Calculated properties

crystal & system & method & result \\
\hline
gas-phase GeH₄ + NH₂ → GeH₃ + NH₃ abstraction transition state & S = 1/2 pathway & ωB97X-D3(BJ) & Ge-H distance (breaking bond) 1.61 Å; Ge-H Mayer bond order (breaking bond) 0.78; N-H distance (forming bond) 1.58 Å; N-H Mayer bond order (forming bond) 0.22 \\
transition state in the aqueous oxidation of the Ge-H bond of GeH2(SiH3)-H (a cluster model of SiGe) by H2O2 with F⁻ & 3 further explicit waters, etchant at 1 mol/L, its parts already together, one-step oxidation; at this point: Ge-O forms, H-O forms, Ge-H breaks, O-O breaks and H transfer & B3LYP-D4/C-PCM & Ge-H distance (bond to the leaving group) 1.670 Å; magnitude of the imaginary frequency 832 cm-1; Ge-O distance (forming bond) 2.902 Å; angle between the forming bond and the bond to the leaving group 11 degrees \\
the gas-phase protolysis GeH2I2 + HI → GeHI3 + H2 & - & ωB97X-D3(BJ) & Ge-H distance (reacting bond in the first reactant) 1.53 Å; Ge-H Mayer bond order (reacting bond in the first reactant) 0.93; Hirshfeld charge on the Ge in the first reactant 0.26 e; H-I distance (reacting bond in the second reactant) 1.61 Å; H-I Mayer bond order (reacting bond in the second reactant) 0.99 \\